Compound, Symmetry, Theory, Result, measured
MgSiO3, "P21, #4", r²SCAN, density 2.45 g/cm³; energy above competing phases 128 meV/atom; cohesive energy 5.92 eV/atom, "MgSiO3 (enstatite, Pbca): density 3.19 g/cm³ (initial density before shock)"
Bi2O3, C2/c, DD-r2SCANH with spin-orbit coupling, excess of the least direct gap over the band gap by DD-r2SCANH 0.37 eV, -